Computed values

r2SCAN gives Sr<sub>3</sub>SiO<sub>5</sub> (I4/mcm) a frequency of the highest polar LO mode of 1005 cm^-1.